First-principles data

r²SCAN run on CrMnCo2 [P4/mmm, no. 123] finished: Im ε_inter at ħω = 3 eV = 18, Im ε_inter at ħω = 5 eV = 7.1
r²SCAN run on Zn5Ga [Amm2, no. 38] finished: Im ε_inter at ħω = 0.5 eV = 47, Im ε_inter at ħω = 0.75 eV = 51, Im ε_inter at ħω = 1 eV = 53, Im ε_inter at ħω = 1.25 eV = 42, Im ε_inter at ħω = 1.5 eV = 46, Im ε_inter at ħω = 2 eV = 52
r²SCAN run on Pd2CuAu [R3m, no. 160] finished: Im ε_inter at ħω = 0.5 eV = 42, Im ε_inter at ħω = 0.75 eV = 36, Im ε_inter at ħω = 1 eV = 32, Im ε_inter at ħω = 1.25 eV = 30, Im ε_inter at ħω = 1.5 eV = 27, Im ε_inter at ħω = 2 eV = 18
r²SCAN run on Ni2PdAl3 [P4/mmm, no. 123] finished: Im ε_inter at ħω = 3 eV = 13, Im ε_inter at ħω = 5 eV = 8.3
r2SCAN+rVV10 run on TaNi2Sb2 [Pnma, no. 62] finished: Im ε_inter at ħω = 3 eV = 22, Im ε_inter at ħω = 5 eV = 9.7
r²SCAN run on MgIrPdAl [F-43m, no. 216] finished: Im ε_inter at ħω = 3 eV = 9.4, Im ε_inter at ħω = 5 eV = 6.2
r²SCAN run on LiPd2Al4 [R-3m, no. 166] finished: Im ε_inter at ħω = 0.5 eV = 41, Im ε_inter at ħω = 0.75 eV = 19, Im ε_inter at ħω = 1 eV = 7.7, Im ε_inter at ħω = 1.25 eV = 3.8, Im ε_inter at ħω = 1.5 eV = 2.7, Im ε_inter at ħω = 2 eV = 1.8
r²SCAN run on Hf2ZrIrCu2Al3 [Amm2, no. 38] finished: Im ε_inter at ħω = 0.5 eV = 43, Im ε_inter at ħω = 0.75 eV = 28, Im ε_inter at ħω = 1 eV = 29, Im ε_inter at ħω = 1.25 eV = 29, Im ε_inter at ħω = 1.5 eV = 24, Im ε_inter at ħω = 2 eV = 21
r²SCAN run on LaNiSi [P21/c, no. 14] finished: Im ε_inter at ħω = 3 eV = 12, Im ε_inter at ħω = 5 eV = 8.7
r²SCAN run on ScIrAl [Pnma, no. 62] finished: Im ε_inter at ħω = 0.5 eV = 49, Im ε_inter at ħω = 0.75 eV = 31, Im ε_inter at ħω = 1 eV = 21, Im ε_inter at ħω = 1.25 eV = 16, Im ε_inter at ħω = 1.5 eV = 18, Im ε_inter at ħω = 2 eV = 20
r²SCAN run on NiPdAs [P4/nmm, no. 129] finished: Im ε_inter at ħω = 0.5 eV = 80, Im ε_inter at ħω = 0.75 eV = 29, Im ε_inter at ħω = 1 eV = 19, Im ε_inter at ħω = 1.25 eV = 16, Im ε_inter at ħω = 1.5 eV = 13, Im ε_inter at ħω = 2 eV = 14
r²SCAN run on La2Au3ZnGe4 [P-4m2, no. 115] finished: Im ε_inter at ħω = 0.5 eV = 78, Im ε_inter at ħω = 0.75 eV = 44, Im ε_inter at ħω = 1 eV = 25, Im ε_inter at ħω = 1.25 eV = 21, Im ε_inter at ħω = 1.5 eV = 20, Im ε_inter at ħω = 2 eV = 23
r²SCAN run on HoCoGa5 [P4/mmm, no. 123] finished: Im ε_inter at ħω = 3 eV = 23, Im ε_inter at ħω = 5 eV = 8.0
r²SCAN run on Li3Tl [Fm-3m, no. 225] finished: Im ε_inter at ħω = 3 eV = 14, Im ε_inter at ħω = 5 eV = 2.9
r²SCAN run on Ca2Zn5Al [Cmcm, no. 63] finished: Im ε_inter at ħω = 0.5 eV = 102, Im ε_inter at ħω = 0.75 eV = 69, Im ε_inter at ħω = 1 eV = 48, Im ε_inter at ħω = 1.25 eV = 30, Im ε_inter at ħω = 1.5 eV = 20, Im ε_inter at ħω = 2 eV = 13
r²SCAN run on MgZr5P6 [C2/m, no. 12] finished: Im ε_inter at ħω = 0.5 eV = 56, Im ε_inter at ħω = 0.75 eV = 42, Im ε_inter at ħω = 1 eV = 17, Im ε_inter at ħω = 1.25 eV = 11, Im ε_inter at ħω = 1.5 eV = 9.2, Im ε_inter at ħω = 2 eV = 8.9
r²SCAN run on Bi2Ta3S6 [P63/mcm, no. 193] finished: Im ε_inter at ħω = 3 eV = 9.3, Im ε_inter at ħω = 5 eV = 7.6
r²SCAN run on LaRu2Sn2 [I4/mmm] finished: Im ε_inter at ħω = 3 eV = 9.2, Im ε_inter at ħω = 5 eV = 6.7
r²SCAN run on Sc3Ru2Ge [P4/mmm] finished: Im ε_inter at ħω = 0.5 eV = 19, Im ε_inter at ħω = 0.75 eV = 14, Im ε_inter at ħω = 1 eV = 28, Im ε_inter at ħω = 1.25 eV = 34, Im ε_inter at ħω = 1.5 eV = 35, Im ε_inter at ħω = 2 eV = 18
r²SCAN run on Y5AgZn4 [P4/mmm, no. 123] finished: Im ε_inter at ħω = 0.5 eV = 33, Im ε_inter at ħω = 0.75 eV = 27, Im ε_inter at ħω = 1 eV = 20, Im ε_inter at ħω = 1.25 eV = 18, Im ε_inter at ħω = 1.5 eV = 19, Im ε_inter at ħω = 2 eV = 15
r²SCAN run on Sc2TiTaN4 [P2/m] finished: Im ε_inter at ħω = 3 eV = 2.3, Im ε_inter at ħω = 5 eV = 5.2
r²SCAN run on PuPd5 [Cmmm, no. 65] finished: Im ε_inter at ħω = 3 eV = 17, Im ε_inter at ħω = 5 eV = 9.5
r²SCAN run on SrMgAu4Sn2 [R-3m, no. 166] finished: Im ε_inter at ħω = 3 eV = 12, Im ε_inter at ħω = 5 eV = 4.2
r²SCAN run on Y2C2F [C2/c, no. 15] finished: Im ε_inter at ħω = 0.5 eV = 21, Im ε_inter at ħω = 0.75 eV = 15, Im ε_inter at ħω = 1 eV = 13, Im ε_inter at ħω = 1.25 eV = 11, Im ε_inter at ħω = 1.5 eV = 9.2, Im ε_inter at ħω = 2 eV = 5.9
r²SCAN run on Sr2Mg4Sn3Bi [P-4m2, no. 115] finished: Im ε_inter at ħω = 3 eV = 20, Im ε_inter at ħω = 5 eV = 4.8
r²SCAN run on NiRuZnGe [Pmmm] finished: Im ε_inter at ħω = 3 eV = 11, Im ε_inter at ħω = 5 eV = 8.7
r²SCAN run on Ca3Pd8Zn [R3m, no. 160] finished: Im ε_inter at ħω = 0.5 eV = 76, Im ε_inter at ħω = 0.75 eV = 52, Im ε_inter at ħω = 1 eV = 39, Im ε_inter at ħω = 1.25 eV = 39, Im ε_inter at ħω = 1.5 eV = 27, Im ε_inter at ħω = 2 eV = 15
r²SCAN run on MgPd3B [P4/mbm, no. 127] finished: Im ε_inter at ħω = 0.5 eV = 41, Im ε_inter at ħω = 0.75 eV = 19, Im ε_inter at ħω = 1 eV = 18, Im ε_inter at ħω = 1.25 eV = 23, Im ε_inter at ħω = 1.5 eV = 25, Im ε_inter at ħω = 2 eV = 19
r²SCAN run on ZrNiZn2 [Pmmn] finished: Im ε_inter at ħω = 0.5 eV = 94, Im ε_inter at ħω = 0.75 eV = 65, Im ε_inter at ħω = 1 eV = 41, Im ε_inter at ħω = 1.25 eV = 27, Im ε_inter at ħω = 1.5 eV = 19, Im ε_inter at ħω = 2 eV = 15
r²SCAN run on Y2ScCu [P4mm, no. 99] finished: Im ε_inter at ħω = 3 eV = 7.1, Im ε_inter at ħω = 5 eV = 6.6
r2SCAN+rVV10 run on Ba3Pt2Bi4 [C2/m, no. 12] finished: Im ε_inter at ħω = 3 eV = 10, Im ε_inter at ħω = 5 eV = 6.9
r²SCAN run on Zr2Cu3Zn [P63/mmc, no. 194] finished: Im ε_inter at ħω = 0.5 eV = 65, Im ε_inter at ħω = 0.75 eV = 65, Im ε_inter at ħω = 1 eV = 51, Im ε_inter at ħω = 1.25 eV = 37, Im ε_inter at ħω = 1.5 eV = 30, Im ε_inter at ħω = 2 eV = 21